First-principles data

We ran LAK on HfNbMo3 intermetallic in R3m and found that its calculated band gap is 0.0 eV.
We ran HSE06 on cadmium tantalum boride (CdTa3B8) in P6/mmm and found that its calculated band gap is 0.0 eV.
We ran r2SCAN+D3(BJ) on PtV2S4Se2 in C2/m and found that its calculated band gap is 0.0 eV.
We ran HSE06 on BaSiCl5F in I4mm and found that its calculated band gap is 4.9 eV.
When RuHCl6 in C2/m (2 GPa) is calculated with r2SCAN0, the calculated band gap is 2.3 eV.
We ran WC on MoMn2Pt intermetallic in P4/mmm and found that its calculated band gap is 0.0 eV.
We ran HSE06 on lead calcium telluride (Pb3CaTe4) in Cmmm and found that its calculated band gap is 1.3 eV.
When Si6GeCSn4 in C2 (-1.2% biaxial strain parallel to (001)) is calculated with r2SCAN, the calculated band gap is 0.0 eV.
We ran BEEF-vdW on Ti2SSe3 in Pm (uniaxial strain ε = -1.5% along [100]) and found that its calculated band gap is 0.0 eV.
We ran HSE06+D3(BJ) on HfTiSe6 in Pm and found that its calculated band gap is 0.4 eV.
When Cd2Zn3S2Se3 in Imm2 (under biaxial strain of +1.5% in the (001) plane, other dimensions fixed) is calculated with r2SCAN+D4, the calculated band gap is 1.4 eV.
When cinnabar-type HgSe (under biaxial strain of +3% in the (11-20) plane, other dimensions fixed) is calculated with rVV10, the calculated band gap is 0.7 eV. As measured, unstrained HgSe (F-43m) has a band gap of 0.0 eV (zero-gap material).
We ran HSE06 on iron tin germanide (Fe6SnGe) in P4/mmm (at the lattice parameters of Fe6AlGe) and found that its calculated band gap is 0.0 eV.
When magnesium yttrium gallium oxide (MgYGaO4) in Imma (at the lattice parameters of MgScGaO4) is calculated with evGW0@r2SCAN, the calculated band gap is 5.6 eV.
We ran r2SCAN+rVV10 on gallium vanadium oxide (Ga3VO7) in R3m (-1% biaxial strain parallel to (11-20)) and found that its calculated band gap is 3.7 eV.
We ran HSE06 on MnTlSn intermetallic in I4mm (remark: doubtful: it relaxed to a cell whose proportions differ from the given one's by over 8%) and found that its calculated band gap is 0.0 eV.